Calculated properties

gaseous SiH, name: silylidyne radical | binary-encounter-Bethe (BEB) theory on Hartree-Fock orbitals with an ωB97M-V threshold (remark: not checked against measurements) | 8 eV total electron ionisation (EI) cross-section 0.0589 Å² | 10 eV total electron ionisation (EI) cross-section 0.504 Å² | 12 eV total electron ionisation (EI) cross-section 1.23 Å² | 15 eV total electron ionisation (EI) cross-section 2.18 Å² | 20 eV total electron ionisation (EI) cross-section 3.35 Å² | 30 eV total electron ionisation (EI) cross-section 4.58 Å²